Calculated properties

We ran PBEsol+D3(BJ) on ordered GaP0.5As0.5 [Cm, No. 8] and found that its formation energy from the elements is -0.3 eV/atom.